Simulation summary

crystal	space group	case	method	remark	substitution energy [eV]
GaZnSc2	P4/mmm, #123	point defect Li_Ga, substituted fraction x = 1/8	r2SCAN+SOC	doubtful: it includes the strain energy of another functional's geometry	1.34
wolframite-type indium vanadate	-	point defect Ni_In, substituted fraction x = 1/4	r2SCAN meta-GGA	-	3.07
Hf3SrAs4	P6_3/mmc, #194	point defect Zr_Hf (site 2 of 2), substituted fraction x = 1/18	HSE06 hybrid DFT	doubtful: it includes the strain energy of another functional's geometry	-0.32
Zn3Se2Te	I-4m2, #119	point defect S_Se, substituted fraction x = 1/10	vdW-DF3-opt2	doubtful: it includes the strain energy of another functional's geometry	-0.34
Ti3SiO	Cmcm, #63	point defect N_O, substituted fraction x = 1/6	r2SCAN+D3(BJ)	-	1.47
NiIrScMg	F-43m, #216	point defect Au_Ir, substituted fraction x = 1/8	HSE06 hybrid DFT	doubtful: it includes the strain energy of another functional's geometry	0.55
PbSnSSe	Cm	As substituting for S (site 1 of 2), 1 in 9	r2SCAN+rVV10	doubtful	1.14
Mo2WTaSe8	P-6m2, #187	point defect Cr_Mo, substituted fraction x = 1/6	MACE-MPA-0 (machine-learned potential)	doubtful: it includes the strain energy of another functional's geometry	0.99
IrTa	Pmma, #51	point defect Mn_Ir (site 1 of 2), substituted fraction x = 1/12	r2SCAN+rVV10	-	1.95
Al16Rh7Ti6	Fm-3m, #225	point defect Co_Rh (site 1 of 2), substituted fraction x = 1/7	BEEF-vdW	-	0.98
PtBaSi3	I4mm, #107	point defect Pd_Pt, substituted fraction x = 1/5	GGA-PBEsol	-	0.59
Cd3STe2	P1, #1	point defect I_Te (site 1 of 4), substituted fraction x = 1/8	PBEsol+D3(BJ)	doubtful: it includes the strain energy of another functional's geometry	-0.24
AgBa2B2O6	C2/m, #12	point defect Si_B, substituted fraction x = 1/6	HSE06 hybrid DFT	-	-0.76
ordered HfPtSe2.5Te1.5	Pm, #6	point defect As_Se (site 3 of 5), substituted fraction x = 1/10	rVV10	-	1.21
B2 InPd	-	point defect Pt_In, substituted fraction x = 1/16	GGA-PBEsol	doubtful	0.55
LiNbO2	P63/mmc	Re substituting for Li, 1 in 8	r2SCAN meta-GGA	-	9.28
ruthenium diboride	Pmmn, #59	point defect C_B, substituted fraction x = 1/16	HSE06 hybrid DFT	doubtful: it includes the strain energy of another functional's geometry	2.19
Pd4Sr2GeAs3	C222, #21	point defect Na_Sr, substituted fraction x = 1/6	GGA-PBEsol	-	2.04
Ga3Ir2Sc3	P31m, #157	point defect La_Sc, substituted fraction x = 1/9	r2SCAN meta-GGA	-	0.23
Ga3In3P2As4	P3m1, #156	point defect Si_In (next to 4 P), substituted fraction x = 1/9	HSE06 hybrid DFT	doubtful	1.26
GeSi5	Amm2, #38	point defect Sn_Ge, substituted fraction x = 1/12	DFT-LDA	doubtful: it includes the strain energy of another functional's geometry	0.46
ordered Sc0.75In0.25N	Cmmm, #65	point defect Zr_Sc (site 3 of 3), substituted fraction x = 1/12	PET-MAD-S 1.6 (machine-learned potential)	-	0.09
α-UH2O4	-	point defect Nb_U, substituted fraction x = 1/8	r2SCAN meta-GGA	doubtful: it includes the strain energy of another functional's geometry	5.99
InZnAgSe3	Cm, #8	point defect Tl_In, substituted fraction x = 1/6	PET-MAD-S 1.6 (machine-learned potential)	-	1.11
RbFeS2	Immm	Ni substituting for Fe, 1 in 8	DFT-LDA	doubtful: it includes the strain energy of another functional's geometry	1.06
B2 FeCo	Pm-3m, #221	point defect Re_Co, substituted fraction x = 1/16	GGA-PBEsol	-	1.08
Y4SbAsSe2	P2/m	Sn substituting for Sb, 1 in 4	HSE06 hybrid DFT	-	0.92
In7P2As4Sb	Cm, #8	point defect Pb_In (site 7 of 7), substituted fraction x = 1/21	DFT-LDA	doubtful: it includes the strain energy of another functional's geometry	1.05
lanthanum stannate pyrochlore	-	point defect Cu_Sn, substituted fraction x = 1/8	HSE06 hybrid DFT	-	6.85
Cu4MgCa2Si3	P-4m2, #115	point defect Sb_Si (4-fold site), substituted fraction x = 1/12	HSE06 hybrid DFT	-	-0.78
ordered Cd0.375Zn0.625Te	P1, #1	point defect As_Te (site 7 of 8), substituted fraction x = 1/16	DFT-LDA	doubtful: it includes the strain energy of another functional's geometry	1.14
HgAgSBr	Pmma, #51	point defect Te_S, substituted fraction x = 1/8	r2SCAN+SOC	doubtful: it includes the strain energy of another functional's geometry	0.26